Computed values

- MgTaIr2 (P4/mmm), (110) surface, 4.2 Å film: r²SCAN electronic DOS in a window of about ±0.2 eV centered on the Fermi energy 0.649 states/eV per atom
- Ag6Al (I4/mmm), (101) surface, 8.7 Å film: GGA-PBEsol (remark: doubtful) electronic DOS in a window of about ±0.2 eV centered on the Fermi energy 0.311 states/eV per atom
- trigonal CY$_{2}$ (11$\bar{2}$0) surface (P$\bar{3}$m1), 7.1 Å thick layer: r²SCAN electronic DOS in a window of about ±0.2 eV centered on the Fermi energy 0.492 states/eV per atom
- Y3InS (Cmcm), (100) surface, 3.9 Å film: HSE electronic DOS in a window of about ±0.2 eV centered on the Fermi energy 0.714 states/eV per atom
- Sr2Pd2Bi3 (C2/m), (100) surface, 10.6 Å film: GGA-PBEsol electronic DOS in a window of about ±0.2 eV centered on the Fermi energy 0.319 states/eV per atom
- tetragonal Au$_{4}$Nb (1 0 1) surface (I4/mmm), 5.7 Å thick layer: SOGGA electronic DOS in a window of about ±0.2 eV centered on the Fermi energy 0.509 states/eV per atom
- monoclinic C$_{4}$HfMoTa$_{2}$ (0 1 0) surface (C2/m), 6.3 Å thick layer: r²SCAN+SOC electronic DOS in a window of about ±0.2 eV centered on the Fermi energy 0.369 states/eV per atom
- Cu$_{2}$LaP$_{2}$, (10$\bar{1}$1) thin film, film thickness ~12 Å, plane indexed on the ordered lattice, Hf replacing the outermost La atoms: GGA-PBEsol electronic DOS in a window of about ±0.2 eV centered on the Fermi energy 0.452 states/eV per atom
- Zr4Sb2AsP (P-3m1), (11-20) surface, 3.8 Å film: GGA-PBEsol electronic DOS in a window of about ±0.2 eV centered on the Fermi energy 0.580 states/eV per atom
- TiVMo2N4 (P3m1): r²SCAN+SOC electronic DOS in a window of about ±0.2 eV centered on the Fermi energy 0.510 states/eV per atom
- cubic MoRhTaTi (F$\bar{4}$3m): MGGAC electronic DOS in a window of about ±0.2 eV centered on the Fermi energy 0.432 states/eV per atom, mean Fermi speed 3.648 10⁵ m/s
- cubic IrTi$_{3}$ (1 1 0) surface (Fm$\bar{3}$m), 4.4 Å thick layer: GGA-PBEsol electronic DOS in a window of about ±0.2 eV centered on the Fermi energy 2.007 states/eV per atom
- orthorhombic Ni$_{8}$Si$_{2}$Zn (0 0 1) surface (Immm), 15.8 Å thick layer: GGA-PBEsol electronic DOS in a window of about ±0.2 eV centered on the Fermi energy 0.932 states/eV per atom
- tetragonal Al$_{5}$RhRu$_{4}$ (P4/m): HISS electronic DOS in a window of about ±0.2 eV centered on the Fermi energy 0.371 states/eV per atom
- BaPt2AsSb (P21/m), (010) surface, 4.6 Å film: GGA-PBEsol (remark: doubtful) electronic DOS in a window of about ±0.2 eV centered on the Fermi energy 0.579 states/eV per atom
- monoclinic Al$_{5}$Co$_{2}$Cu$_{2}$Ir (0 1 0) surface (C2/m), 6.0 Å thick layer: HSE electronic DOS in a window of about ±0.2 eV centered on the Fermi energy 0.332 states/eV per atom